DFT results

## Zn2SSe (space group P63mc)
LAK results
calculated band gap: 2.6 eV

## tetragonal Fe₂CoNi₂ (space group I4mm)
DFT-LDA results
remark: doubtful: it includes the strain energy of another functional's geometry
energy of formation: 0.1 eV per atom

## A15 V₃Ge (space group Pm-3n)
GGA-PBE results
density of states within about 0.2 eV of the Fermi level: 1.471 states/eV per atom

## hexagonal ordered CdS₀.₅Se₀.₅ (space group P6₃mc)
r2SCAN meta-GGA results
remark: without LO-TO splitting
top optical phonon: 290 cm⁻¹

## cubic Cu₃Zn₃P₄ (space group P-43m)
PET-OMat-S (machine-learned potential) results
remark: without LO-TO splitting
top optical phonon: 327 cm⁻¹

## tetragonal Nb₂CN (space group P4/mmm), +4.5% [100] uniaxial strain
PET-OMat-S (machine-learned potential) results
volume: 11 Å³ per atom

## monoclinic LaScBr₄Cl₂ (space group Pm), -0.75% [001] uniaxial strain
PET-OMat-S+D3(BJ) (machine-learned potential) results
energy relative to the unstrained cell: 1.579 meV/atom
uniaxial stress, positive in tension: 0.039 GPa

## tetragonal RbGaCuN₂ (space group P-4m2), uniaxial strain ∥ [001]: +3%, transverse dimensions constant
PBE+D3(BJ)+SOC results
density of states within about 0.2 eV of the Fermi level: 0.785 states/eV per atom

## orthorhombic ZnSnPAs (space group I2₁2₁2₁)
SevenNet-l3i5 (machine-learned potential) results
shear modulus (Hill average): 24.58 GPa
Young's modulus (Hill average): 64.73 GPa

## orthorhombic TeSeMoO₉ (space group Amm2)
r2SCAN meta-GGA results
remark: doubtful
density of states within about 0.4 eV of the Fermi level: 0.217 states/eV per atom

## trigonal WVS₂Te₂ (space group P3m1), (0001) in-plane biaxial strain of +3%
r²SCAN+rVV10 results
calculated band gap: 0.0 eV

## triclinic H₂ZnSO₅ (space group P-1)
mBJ results
remark: doubtful: the differences between the cells may be largely numerical noise or rounding
hole mass (harmonic mean over directions): 2.086 m_e

## NiCrO4 (space group Cmcm), +0.8% biaxial strain in the (001) plane
DFT-LDA results
largest spin moment on one atom: 1.022 μB
energy relative to the unstrained cell: 0.779 meV/atom
mean in-plane stress, positive in tension: 1.823 GPa

## tetragonal ordered Hf₀.₇₅Ti₀.₂₅S₂ (space group I-42m)
GGA-PBEsol results
volume: 20 Å³ per atom

## trigonal AgPd₆AuSn₄ (space group P-3m1)
r2SCAN meta-GGA results
volume: 17 Å³ per atom

## rhombohedral LuFeCrO₄ (space group R3m), uniaxial strain ∥ [0001]: +3.6%, transverse dimensions constant
GGA-PBE results
density of states within about 0.2 eV of the Fermi level: 0.669 states/eV per atom
spin polarisation near the Fermi level: -59.07 %
largest spin moment on one atom: 3.698 μB
energy relative to the unstrained cell: 10.61 meV/atom
uniaxial stress, positive in tension: 7.500 GPa

## SbAgSn2Al2 (space group P-6m2)
PBE+D3 results
volume: 23 Å³ per atom

## trigonal Ti₃CN₂ (space group P-3m1), (0001) in-plane biaxial strain of -0.8%
GGA-PBEsol results
density of states within about 0.2 eV of the Fermi level: 0.379 states/eV per atom

## TaVSe5 (space group I4mm), at 6 GPa
DFT-LDA results
volume: 23 Å³ per atom

## CoVS₂Br₂, isolated sheet, ε_biax = +1.5% in plane
DFT-LDA results
remark: doubtful
work function: 5.2 eV

## inverse spinel Mg2SnO4 (space group Imma), +4.5% shear strain between [010] and [001]
rigid-ion Morse (force field) results
energy relative to the unstrained cell: 6.610 meV/atom
shear stress: 4.050 GPa

## ScYAl2O6 (space group P-3m1), -1% biaxial strain in the (0001) plane
GGA-PBE results
volume: 11 Å³ per atom

## monoclinic FeCo₂Pd (space group C2/m)
EAM (force field) results
remark: without LO-TO splitting
top optical phonon: 309 cm⁻¹

## monoclinic CrMnP₂S₆ (space group C2)
rev-vdW-DF2 results
net moment: 0.7 μB per atom